First-principles data

Formula & Functional & Remark & Result \\
\hline
reaction Mo(N(CH3)2)4* → Mo(CH3NCH2)(N(CH3)2)3* + H* on Mo(110) & harmonic transition-state theory on optB88-vdW//rev-vdW-DF2 & the same calculation in rev-vdW-DF2 missed its lab check on barriers & log10 of the rate constant of the forward reaction in s⁻¹ at 200 °C 9.4; log10 of the rate constant of the forward reaction in s⁻¹ at 300 °C 10.0; log10 of the rate constant of the forward reaction in s⁻¹ at 400 °C 10.5; log10(k_rev/s⁻¹) at 300 °C, per site at unit coverages -0.8; log10 of the reaction probability per incident gas molecule at 300 °C 0.0 \\
CH2C(C)C(CH2)CH2* + O* -> CH2C(C)C(CH)CH2* + OH* on Ru (10-15) & harmonic transition-state theory on RPBE//rev-vdW-DF2 & - & log10 of the forward rate constant in s⁻¹ at 200 °C, per site at unit coverages -6.7; log10 of the forward rate constant in s⁻¹ at 300 °C, per site at unit coverages -3.3; log10 of the forward rate constant in s⁻¹ at 400 °C, per site at unit coverages -0.9; log10(k_rev/s⁻¹) at 300 °C, per site at unit coverages -1.2 \\